AlCdSbSe (R3m, #160), substitutional Ga on the Al site, dopant: Ga, 25% by HSE06 -> lattice constant a 4.347 Å, lattice constant c 21.28 Å, mean distance from the doped site to its 4 nearest neighbours 2.605 Å, change in volume per atom -0.045 %
SnGe5 (P21/m), (010) surface, 8.2 Å film, hydrogen-capped by r2SCAN -> ionization potential 4.6 eV
Y3PtNi8 (Cm), neutral Y vacancy (next to 12 Ni, 1 Pt and 3 Y), 36-atom cell by MS1 -> density of states within about 0.4 eV of the Fermi level 1.025 states/eV per atom
AlCu4Ca2Ge3 (C222, #21), substitutional Au on the Cu site (site 3 of 3), on 1 of 12 sublattice sites by HSEsol -> density of states within about 0.4 eV of the Fermi level 0.318 states/eV per atom
K3F2Br(010) (Immm, #71), 13.1 Å thin film by rev-vdW-DF2 -> electron affinity 1.7 eV
Al3Co2Rh (P4/mmm, #123) by HSE06 -> computed band gap 0.0 eV
CaGeP2O8 (C2/c), Si substituting for Ge, 1 in 4 by HSE06 -> computed widest gap near the Fermi level 6.642 eV, computed gap between filled and empty levels 6.642 eV
GaV3N (Cmcm, #63), neutral Ga monovacancy, supercell size: 30 atoms by r2SCAN -> density of states within about 0.4 eV of the Fermi level 0.757 states/eV per atom
Ru2WTa3 (Imma, #74) by r²SCAN+D3(BJ)-ATM -> density of states within about 0.4 eV of the Fermi level 0.673 states/eV per atom
Ca4GeSe5 (I4, #79), substitutional Sn on the Ge site, on 1 of 4 sublattice sites by r2SCAN -> computed widest gap near the Fermi level 2.073 eV, computed gap between filled and empty levels 2.073 eV
Sc5Ti3N8 (R-3m) by HSE06 -> elastic constant C33 521.5 GPa, elastic constant C44 195.6 GPa, Poisson's ratio (Hill average) 0.189
AuCo2Se4 (I41/amd, #141) by optB86b-vdW -> density of states within about 0.4 eV of the Fermi level 0.454 states/eV per atom
InMnCsCl6(11-20) (P312, #149), 9.8 Å thin film by r2SCAN -> surface energy 0.2 J/m2
ZnCu3Ca4 (Pmm2, #25), neutral C in an interstitial position, supercell size: 32 atoms by HSE06 -> density of states within about 0.4 eV of the Fermi level 0.454 states/eV per atom
V2NiSe6 (C2/m, #12), substitutional S on the Se site (site 2 of 3), on 1 of 18 sublattice sites by PET-MAD-S 1.6 (machine-learned potential) (remark: doubtful: it includes the strain energy of another functional's geometry) -> substitution energy -0.3 eV
Ir2Ta, thin film exposing the (010) face, approximately 12 Å thick by PBEsol -> work function 5.1 eV